Crystal, Space group, System, Theory, Remark, Defect formation energy [eV]
SbTeBr, C2/m, "neutral Br vacancy, 36-atom cell, from the pure elements", HSE06+D3(BJ), doubtful: it includes the strain energy of another functional's geometry, 2.44
La4SbP2Se, P2/m, "neutral Se on the P site (Se_P) (site 1 of 2), vs. pure elements, 32 atoms/cell", HSE, doubtful: it includes the strain energy of another functional's geometry, -0.92
SrY2Ag2Al7, C2/m, "neutral Y-on-Ag antisite, 36-atom cell, from the pure elements", HSE, doubtful: it includes the strain energy of another functional's geometry, 1.34
Y3Cu2Ga7, R-3m, "neutral Ga vacancy (6-fold site), 48-atom cell, from the pure elements", optB88-vdW, doubtful: it includes the strain energy of another functional's geometry, 0.93
La2Pd3Zn4Al, P-4m2, "neutral He interstitial, 30-atom cell, from the pure elements", GGA-PBEsol, -, 1.83
In5Al2P4Sb3, Cm, "neutral Sb-on-In antisite (site 1 of 5), 42-atom cell, from the pure elements", PET-MAD-S 1.6 (machine-learned potential), -, 1.55
NbIr2Rh, P4/mmm, "neutral Rh-on-Ir antisite, 32-atom cell, from the pure elements", GGA-PBEsol, -, 0.10
Ir3PtNi4Si8, Pm, "neutral Ni vacancy (site 4 of 4), 32-atom cell, from the pure elements", PET-OMat-S (machine-learned potential), -, 1.86
ordered Hg0.75Zn0.25S, P-43m, "neutral S self-interstitial (S_i), vs. pure elements, 32 atoms/cell", PET-OMat-S (machine-learned potential), -, 1.46
TiSn2PtSe8, P2/m, "neutral Se vacancy (next to 1 Sn and 2 Ti), 24-atom cell, from the pure elements", r2SCAN+rVV10, -, 1.64
AuPt2Ba6, P-31m, "neutral Pt vacancy (V_Pt), vs. pure elements, 27 atoms/cell", SG4, doubtful: it includes the strain energy of another functional's geometry, 1.45
ZnAgCaSi2, I-4m2, "neutral Si on the Zn site (Si_Zn), vs. pure elements, 25 atoms/cell", r²SCAN, -, 1.21
SnPbSTe, P-1, "neutral Te vacancy (V_Te) (next to 2 Pb and 4 Sn), vs. pure elements, 32 atoms/cell", DFT-LDA, doubtful: it includes the strain energy of another functional's geometry, 2.13
ZrPd14Sn, P4/mmm, "neutral Pd vacancy (site 3 of 5), 32-atom cell, from the pure elements", GGA-PBEsol, -, 1.81
GaIn5P2As4, P3m1, "neutral As on the P site (As_P) (next to 4 In), vs. pure elements, 36 atoms/cell", r2SCAN+rVV10, -, -0.01
Al2CaSi2, P6_3/mmc, "neutral Al self-interstitial (Al_i), vs. pure elements, 30 atoms/cell", DFT-LDA, doubtful: it includes the strain energy of another functional's geometry, 0.93
Pt3TeS4Se, -, "neutral S vacancy (V_S) (site 2 of 2) in a sheet, vs. pure elements, 36 atoms/cell", rev-vdW-DF2, doubtful: it includes the strain energy of another functional's geometry, 1.91
BSF, P2_1/m, "neutral B vacancy (V_B), vs. pure elements, 24 atoms/cell", r2SCAN+D3(BJ), -, 4.20
AgAu2RhMg4, R-3m, "neutral Au vacancy (V_Au), vs. pure elements, 32 atoms/cell", r²SCAN, -, 1.72
RbLiPbCl6, P312, "neutral Cl interstitial, 27-atom cell, from the pure elements", GGA-PBEsol, -, 0.53
SnBa3O, Imma, "neutral O vacancy (V_O), vs. pure elements, 30 atoms/cell", HSE, doubtful: it includes the strain energy of another functional's geometry, 6.29
GaZn3Ca2Ge4, P-4m2, "neutral Zn on the Ge site (Zn_Ge) (site 3 of 3), vs. pure elements, 30 atoms/cell", GGA-PBEsol, -, 0.25
Ba4LaSn3O12, Im-3m, "neutral O vacancy (next to 1 Sn), 40-atom cell, from the pure elements", HSE, doubtful: it includes the strain energy of another functional's geometry, -1.47
Ta3Ba2NaO9, P-3m1, "neutral Ba vacancy (V_Ba), vs. pure elements, 30 atoms/cell", GGA-PBEsol, doubtful, 2.80